| formula | case | functional | remark | molecular adsorption energy (negative if bound) [eV] |
|---|---|---|---|---|
| amorphous SiO2 with 4.1 OH/nm² | MoO2Cl2 adsorbed on a full inhibitor layer of butanoic acid (bound by nPrCOOH + OH* → C4H7O2* + H2O; 3.4 per nm²), slab cell with a surface area of 1.45 nm² | HSE06-D3(BJ)//r2SCAN+rVV10 | not checked against measurements; one patch of a glass that a learned potential made; the slab has a lower form | -0.86 |
| bare TiN(100) slab | tricarbonyl(trimethylenemethane)ruthenium adsorbed on a full inhibitor layer of HCOOH (bound by HCOOH → CHO2* + ½ H2; 5.6 per nm²), slab cell with a surface area of 1.78 nm² | optB88-vdW//r2SCAN+rVV10 | not checked against measurements | -0.66 |